First-principles data

- Sc3Ni (Cmcm): r²SCAN (remark: the magnetic order is undecided) largest atomic magnetic moment 0.19 μB, magnetisation μ0M 0.14 T, absolute spin polarisation at the Fermi level 29 %, energy of the lowest non-ferromagnetic order relative to the ferromagnetic state 2 meV per magnetic atom